At the CCSD(T)//PBE0-D3(BJ) level, the gas-phase reaction MoCl3(NH2)2 → MoCl3(NH2) + NH2 (remark: not checked against measurements) shows an enthalpy of bond dissociation at 298 K of 247.8 kJ/mol.
At the PBE0-D3(BJ) level, the gas-phase reaction AlMe2(iPr-amd) → AlMe2 + iPr-amd (iPr-amd: N,N'-diisopropylacetamidinato) (remark: not checked against measurements) shows an enthalpy of bond dissociation at 298 K of 491.5 kJ/mol and an entropy of reaction at 298 K and 1 bar of 200 J/(mol K).
According to PBE0-D3(BJ), the gas-phase reaction CrO3 → CrO2 + O (remark: not checked against measurements) has an enthalpy of bond dissociation at 298 K of 385.2 kJ/mol and an entropy of reaction at 298 K and 1 bar of 154 J/(mol K).
According to PBE0-D3(BJ), the gas-phase reaction Hf(MeCp)Et3 → Hf(MeCp)Et2 + Et (remark: not checked against measurements) has an enthalpy of bond dissociation at 298 K of 291.4 kJ/mol and an entropy of reaction at 298 K and 1 bar of 187 J/(mol K).
According to PBE0-D3(BJ), the gas-phase reaction ReCp(vtms)(CO)2 → ReCp(CO)2 + SiMe3(vinyl) (vtms: vinyltrimethylsilane) (remark: not checked against measurements) has an enthalpy of bond dissociation at 298 K of 231.3 kJ/mol and an entropy of reaction at 298 K and 1 bar of 199 J/(mol K).
According to r²SCAN-D4//PBE0-D3(BJ), the gas-phase reaction WCl5(OH2) → WCl5 + H2O (remark: this method missed its lab check; spin-orbit coupling is treated only roughly) has an enthalpy of bond dissociation at 298 K of 61.2 kJ/mol.
According to r²SCAN-D4//PBE0-D3(BJ), the gas-phase reaction Hf(NMe2)4 → Hf(NMe2)3 + NMe2 (remark: not checked against measurements) has an enthalpy of bond dissociation at 298 K of 362.5 kJ/mol.
At the ωB97M(2)//PBE0-D3(BJ) level, the gas-phase reaction GaMe2(Me-amd) → GaMe2 + Me-amd (Me-amd: N,N'-dimethylacetamidinato) (remark: not checked against measurements) shows an enthalpy of bond dissociation at 298 K of 414.8 kJ/mol.
According to r²SCAN-D4//PBE0-D3(BJ), the gas-phase reaction AuI → Au + I (remark: not checked against measurements) has an enthalpy of bond dissociation at 298 K of 235.5 kJ/mol.
According to r²SCAN-D4//PBE0-D3(BJ), the gas-phase reaction Bi(tBu)3 → Bi(tBu)2 + tBu (remark: not checked against measurements) has an enthalpy of bond dissociation at 298 K of 139.7 kJ/mol.
At the PBE0-D3(BJ) level, the gas-phase reaction Si(NH2)3(NMe2) → Si(NH2)2(NMe2) + NH2 (remark: not checked against measurements) shows an enthalpy of bond dissociation at 298 K of 450.2 kJ/mol and an entropy of reaction at 298 K and 1 bar of 188 J/(mol K).
According to PBE0-D3(BJ), the gas-phase reaction Sc(mmp)3 → Sc(mmp)2 + mmp (mmp: 1-methoxy-2-methyl-2-propoxo) (remark: not checked against measurements) has an enthalpy of bond dissociation at 298 K of 516.8 kJ/mol and an entropy of reaction at 298 K and 1 bar of 230 J/(mol K).
According to r²SCAN-D4//PBE0-D3(BJ), the gas-phase reaction Ag(hfac)(PMe3) → Ag(hfac) + PMe3 (hfac: hexafluoroacetylacetonato) (remark: not checked against measurements) has an enthalpy of bond dissociation at 298 K of 189.4 kJ/mol.
According to ωB97M(2)//PBE0-D3(BJ), the gas-phase reaction SiH3(hmds) → SiH3 + hmds (hmds: bis(trimethylsilyl)amido) (remark: not checked against measurements) has an enthalpy of bond dissociation at 298 K of 455.3 kJ/mol.
According to ωB97M(2)//PBE0-D3(BJ), the gas-phase reaction Sr(EtCp)2 → Sr(EtCp) + EtCp (remark: not checked against measurements) has an enthalpy of bond dissociation at 298 K of 368.1 kJ/mol.
At the PBE0-D3(BJ) level, the gas-phase reaction GaMe3(OMe2) → GaMe3 + Me2O (remark: this method missed its lab check) shows an enthalpy of bond dissociation at 298 K of 46.5 kJ/mol and an entropy of reaction at 298 K and 1 bar of 155 J/(mol K).
According to r²SCAN-D4//PBE0-D3(BJ), the gas-phase reaction YCp3(thf) → YCp3 + THF (thf: tetrahydrofuran) (remark: not checked against measurements) has an enthalpy of bond dissociation at 298 K of 62.2 kJ/mol.
At the ωB97M-V//PBE0-D3(BJ) level, the gas-phase reaction Zr(NCO)(OMe)3 → Zr(OMe)3 + NCO (remark: not checked against measurements) shows an enthalpy of bond dissociation at 298 K of 505.4 kJ/mol, a ΔGr at 298 K and 1 bar of 452 kJ/mol, a ΔGr at 500 K and 1 bar of 413 kJ/mol and a ΔGr at 700 K and 1 bar of 374 kJ/mol.
At the CCSD(T)//PBE0-D3(BJ) level, the gas-phase reaction AsF3 → AsF2 + F shows an enthalpy of bond dissociation at 298 K of 480.1 kJ/mol.
According to r²SCAN-D4//PBE0-D3(BJ), the gas-phase reaction AlEt3(NCMe) → AlEt3 + MeCN (NCMe: acetonitrile) (remark: this method missed its lab check) has an enthalpy of bond dissociation at 298 K of 80.0 kJ/mol.
According to ωB97M(2)//PBE0-D3(BJ), the gas-phase reaction As(hmds)3 → As(hmds)2 + hmds (hmds: bis(trimethylsilyl)amido) (remark: not checked against measurements) has an enthalpy of bond dissociation at 298 K of 246.8 kJ/mol.
According to ωB97M-V//PBE0-D3(BJ), the gas-phase reaction Rh(iPr-amd)(chd) → Rh(iPr-amd) + chd (chd: 1,3-cyclohexadiene, iPr-amd: N,N'-diisopropylacetamidinato) (remark: not checked against measurements; unsure, as CCSD(T) disagrees; a ground state's spin is unsure) has an enthalpy of bond dissociation at 298 K of 295.1 kJ/mol, a ΔGr at 298 K and 1 bar of 235 kJ/mol, a ΔGr at 500 K and 1 bar of 193 kJ/mol and a ΔGr at 700 K and 1 bar of 151 kJ/mol.
According to CCSD(T)//PBE0-D3(BJ), the gas-phase reaction HfCl2(OiPr)2 → HfCl2(OiPr) + OiPr (remark: not checked against measurements) has an enthalpy of bond dissociation at 298 K of 528.6 kJ/mol.
According to r²SCAN-D4//PBE0-D3(BJ), the gas-phase reaction SiH3(OCH2CF3) → SiH3 + OCH2CF3 (remark: not checked against measurements) has an enthalpy of bond dissociation at 298 K of 428.9 kJ/mol.